Simulation summary

Task: estimate the r2SCAN meta-GGA result for Sr2Au5Al (space group I4mm).
Answer: formation energy from the elements -0.64 eV atom⁻¹